* hexagonal YPt3Zn2 intermetallic in P6/mmm: DFT-r2SCAN resistivity times mean free path along worst axis 19.4 ×10⁻¹⁶ Ω m²
* rhombohedral Ca2Al3Sn intermetallic in R-3m: DFT-r2SCAN resistivity times mean free path along worst axis 15.6 ×10⁻¹⁶ Ω m²
* tetragonal BaIn4Sn2 intermetallic in P42/mnm: DFT-r2SCAN resistivity times mean free path along worst axis 27.4 ×10⁻¹⁶ Ω m²
* rhombohedral La5Sc intermetallic in R32: DFT-r2SCAN resistivity times mean free path along worst axis 43.3 ×10⁻¹⁶ Ω m²
* TiPt9Al2 in P4/mmm: DFT-r2SCAN resistivity times mean free path along worst axis 15.1 ×10⁻¹⁶ Ω m²
* tetragonal calcium manganese iridium phosphide (Ca2MnIr4P3) in P-4m2: DFT-r2SCAN resistivity times mean free path along worst axis 45.9 ×10⁻¹⁶ Ω m²
* trigonal CGaNSc3 in P-3m1: DFT-r2SCAN resistivity times mean free path along worst axis 445 ×10⁻¹⁶ Ω m², spin polarisation of current 4 %
* Ca4Pd2Ag3 in P-3m1: DFT-r2SCAN resistivity times mean free path along worst axis 19.7 ×10⁻¹⁶ Ω m²
* tetragonal Ti4MoCu intermetallic in P4/mmm: DFT-r2SCAN resistivity times mean free path along worst axis 17.6 ×10⁻¹⁶ Ω m², spin polarisation of current -1 %
* tetragonal Pr2MgNi2 intermetallic in P4/mbm: DFT-r2SCAN resistivity times mean free path along worst axis 22.2 ×10⁻¹⁶ Ω m²
* VNiAl2 in P4/mmm: DFT-r2SCAN resistivity times mean free path along worst axis 18.1 ×10⁻¹⁶ Ω m²
* tetragonal Sc5AgIn4 intermetallic in P4/mmm: DFT-r2SCAN resistivity times mean free path along worst axis 22.6 ×10⁻¹⁶ Ω m², spin polarisation of current -10 %